Simulation summary

r2SCAN meta-GGA run on triclinic Ba8Pd8O23 in P-1 finished: decomposition energy ΔEd (compound minus competing phases) = 30 meV atom⁻¹
r2SCAN meta-GGA run on Ag3Al2O4 in P-3m1 finished: decomposition energy ΔEd (compound minus competing phases) = 15 meV atom⁻¹, total DOS at the Fermi energy = 0.13 per eV per atom
r²SCAN+rVV10 run on monoclinic CdZn2I5 in C2/m (remark: with spin-orbit coupling) finished: decomposition energy ΔEd (compound minus competing phases) = 41 meV atom⁻¹
r²SCAN+rVV10 run on trigonal RbHf12B16Bi7 in P3m1 (remark: with spin-orbit coupling) finished: decomposition energy ΔEd (compound minus competing phases) = 61 meV atom⁻¹
r²SCAN+rVV10 run on trigonal BaCu2SiTe2Se2 in P3121 finished: decomposition energy ΔEd (compound minus competing phases) = 74 meV atom⁻¹
r²SCAN+rVV10 run on NaLaTi2Bi2O2 in P4/nmm (remark: with spin-orbit coupling) finished: decomposition energy ΔEd (compound minus competing phases) = 36 meV atom⁻¹
r2SCAN meta-GGA run on tausonite (STO) finished: decomposition energy ΔEd (compound minus competing phases) = -46 meV atom⁻¹
r2SCAN meta-GGA run on monoclinic La2AlRhO6 in P21/c finished: decomposition energy ΔEd (compound minus competing phases) = 24 meV atom⁻¹, E_coh = 6.37 eV atom⁻¹
HSE06 hybrid DFT run on rhombohedral Ba2BiNbO6 in R-3 (remark: with spin-orbit coupling) finished: decomposition energy ΔEd (compound minus competing phases) = 54 meV atom⁻¹
r²SCAN+rVV10 run on monoclinic HgSn4Se4 in C2/m (remark: with spin-orbit coupling) finished: decomposition energy ΔEd (compound minus competing phases) = 53 meV atom⁻¹
r2SCAN meta-GGA run on RbHfAsS in Pmmn finished: decomposition energy ΔEd (compound minus competing phases) = 27 meV atom⁻¹, total DOS at the Fermi energy = 0.00 per eV per atom
r2SCAN meta-GGA run on triclinic Zn2GaF7 in P-1 finished: decomposition energy ΔEd (compound minus competing phases) = 21 meV atom⁻¹
r²SCAN+U+rVV10 run on monoclinic tricobalt tetroxide in C2/m finished: decomposition energy ΔEd (compound minus competing phases) = 246 meV atom⁻¹
r2SCAN meta-GGA run on orthorhombic PaMnGe in Pnma finished: decomposition energy ΔEd (compound minus competing phases) = -28 meV atom⁻¹, total DOS at the Fermi energy = 0.67 per eV per atom
r2SCAN meta-GGA run on monoclinic Hf3Sn2O8 in P21/c finished: decomposition energy ΔEd (compound minus competing phases) = 25 meV atom⁻¹, E_coh = 6.76 eV atom⁻¹
r²SCAN+rVV10 run on cubic Tb3AsSe3 in I4132 finished: decomposition energy ΔEd (compound minus competing phases) = 16 meV atom⁻¹
r2SCAN meta-GGA run on tetragonal KNaSr4Ti4Ta2N12 in P4/nmm finished: decomposition energy ΔEd (compound minus competing phases) = 39 meV atom⁻¹
r2SCAN meta-GGA run on SrCuZnGaS4 in P31 finished: decomposition energy ΔEd (compound minus competing phases) = 36 meV atom⁻¹
r2SCAN meta-GGA run on hexagonal HfTiNbSnB5 in P-6m2 finished: decomposition energy ΔEd (compound minus competing phases) = 81 meV atom⁻¹, total DOS at the Fermi energy = 0.22 per eV per atom
r2SCAN meta-GGA run on Pb5Zr12N8 in P-6m2 (remark: with spin-orbit coupling) finished: decomposition energy ΔEd (compound minus competing phases) = 63 meV atom⁻¹
r²SCANh run on Ba6SrCuSn8O24 in Cm finished: decomposition energy ΔEd (compound minus competing phases) = 40 meV atom⁻¹
r2SCAN meta-GGA run on hexagonal Zr3C2Te in P63/mmc finished: decomposition energy ΔEd (compound minus competing phases) = 13 meV atom⁻¹
r2SCAN meta-GGA run on tetragonal Cu2TiF6 in P42/mnm finished: decomposition energy ΔEd (compound minus competing phases) = 121 meV atom⁻¹
r2SCAN meta-GGA run on trigonal GdCu18In9Ga8O36 in P3m1 finished: decomposition energy ΔEd (compound minus competing phases) = 61 meV atom⁻¹